DFT results

B11 TiAu (P4/nmm), Na substituting for Ti, 1 in 16 by DFT-PBEsol → substitution energy 2.64 eV